DFT results

Calculations on the aqueous cleavage of the Si-H bond of Si(OSiH3)(SiH3)2-H (a cluster model of silicon's native oxide) by HF2⁻ (3 further explicit waters, etchant at 1 mol/L, associative path) with r2SCAN-D4/SMD//B3LYP-D4 (remark: this method missed its lab check) yield a Gibbs energy barrier at 25 °C (largest rise from the reactants or any minimum reached first) of 52.7 kJ/mol and a log10 of the Eyring rate per bond in s⁻¹ (25 °C, 1 mol/L of etchant) of 3.6.
Calculations on the third intermediate in the aqueous cleavage of the Si-Si bond of SiH3-SiH3 (a cluster model of silicon) by F⁻ (6 further explicit waters, etchant at 1 mol/L, associative path; at this point: with the bond broken and a new group on the center) with B3LYP-D4/C-PCM yield a Si-Si distance (bond to the leaving group) of 6.334 Å.